perturbation theory (r2SCAN) predicts that YBi3Te6 (R-3m, no. 166) (temperature: 900, bands: hse06, carriers: holes, doping: 19) has an electronic permittivity, as AMSET was given it of 15.8.